At the GGA-PBEsol level, Ir2RuW3 (space group P4/mmm) shows an elastic stiffness constant C33 of 570.3 GPa, an elastic stiffness constant C44 of 216.4 GPa, a Poisson's ratio (Voigt–Reuss–Hill average) of 0.278, a polycrystalline longitudinal sound velocity of 5.526 km s⁻¹, a polycrystalline transverse sound velocity of 3.067 km s⁻¹ and a Debye temperature from elastic constants of 415.5 K. At the BEEF-vdW level, AgRhCa2N (space group P4/mmm) shows an elastic stiffness constant C33 of 260.4 GPa, an elastic stiffness constant C44 of 28.36 GPa, a Poisson's ratio (Voigt–Reuss–Hill average) of 0.266, a polycrystalline longitudinal sound velocity of 4.805 km s⁻¹, a polycrystalline transverse sound velocity of 2.712 km s⁻¹ and a Debye temperature from elastic constants of 330.8 K. At the GGA-PBEsol level, Sn2CuCo (space group P-6m2) shows an elastic stiffness constant C33 of 178.1 GPa, an elastic stiffness constant C44 of 72.79 GPa, a Poisson's ratio (Voigt–Reuss–Hill average) of 0.318, a polycrystalline longitudinal sound velocity of 4.550 km s⁻¹, a polycrystalline transverse sound velocity of 2.350 km s⁻¹ and a Debye temperature from elastic constants of 303.0 K. According to GGA-PBEsol, Zn3Ag2Rh (space group P4/mmm) has an elastic stiffness constant C33 of 143.3 GPa, an elastic stiffness constant C44 of 72.60 GPa, a Poisson's ratio (Voigt–Reuss–Hill average) of 0.340, a polycrystalline longitudinal sound velocity of 4.424 km s⁻¹, a polycrystalline transverse sound velocity of 2.177 km s⁻¹ and a Debye temperature from elastic constants of 298.4 K. At the GGA-PBEsol level, AlIn4N2As3 (space group R3m) shows an elastic stiffness constant C33 of 151.1 GPa, an elastic stiffness constant C44 of 23.82 GPa, a Poisson's ratio (Voigt–Reuss–Hill average) of 0.332, an estimated Vickers hardness (empirical correlation) of 4.268 GPa, a polycrystalline longitudinal sound velocity of 4.438 km s⁻¹ and a polycrystalline transverse sound velocity of 2.224 km s⁻¹. At the rVV10 level, PtSnS2Te2 (space group P3m1) (remark: doubtful: it relaxed to a cell whose proportions differ from the given one's by over 8%) shows an elastic stiffness constant C33 of 39.31 GPa, an elastic stiffness constant C44 of 10.93 GPa and a Poisson's ratio (Voigt–Reuss–Hill average) of 0.362. At the GGA-PBEsol level, Al3Ni3PtCo (space group P4mm) shows an elastic stiffness constant C33 of 224.1 GPa, an elastic stiffness constant C44 of 142.1 GPa, a Poisson's ratio (Voigt–Reuss–Hill average) of 0.337, a polycrystalline longitudinal sound velocity of 5.733 km s⁻¹, a polycrystalline transverse sound velocity of 2.843 km s⁻¹ and a Debye temperature from elastic constants of 417.2 K. According to GGA-PBEsol, Ti4GeN3 (space group P6_3/mmc) has an elastic stiffness constant C33 of 387.8 GPa, an elastic stiffness constant C44 of 161.9 GPa and a Poisson's ratio (Voigt–Reuss–Hill average) of 0.242. According to GGA-PBEsol, Ag2CuSnSe4 (space group I-4) has an elastic stiffness constant C33 of 70.16 GPa, an elastic stiffness constant C44 of 18.70 GPa, a Poisson's ratio (Voigt–Reuss–Hill average) of 0.398, a polycrystalline longitudinal sound velocity of 3.634 km s⁻¹, a polycrystalline transverse sound velocity of 1.496 km s⁻¹ and a Debye temperature from elastic constants of 173.1 K. At the GGA-PBEsol level, Bi2ZnK2Cs2 (space group R-3m) shows an elastic stiffness constant C33 of 27.57 GPa, an elastic stiffness constant C44 of 3.42 GPa, a highest Gamma-point phonon wavenumber of the calculated cell of 245.3 cm^-1, a Poisson's ratio (Voigt–Reuss–Hill average) of 0.282, a polycrystalline longitudinal sound velocity of 2.083 km s⁻¹ and a polycrystalline transverse sound velocity of 1.149 km s⁻¹. According to GGA-PBEsol, CuAgYLa (space group P4mm) has an elastic stiffness constant C33 of 94.37 GPa, an elastic stiffness constant C44 of 26.44 GPa, a Poisson's ratio (Voigt–Reuss–Hill average) of 0.351, a polycrystalline longitudinal sound velocity of 3.649 km s⁻¹, a polycrystalline transverse sound velocity of 1.746 km s⁻¹ and a Debye temperature from elastic constants of 205.6 K. According to r²SCAN, CuPt12Rh3 (space group P4/mmm) has an elastic stiffness constant C33 of 350.7 GPa, an elastic stiffness constant C44 of 97.22 GPa and a Poisson's ratio (Voigt–Reuss–Hill average) of 0.362.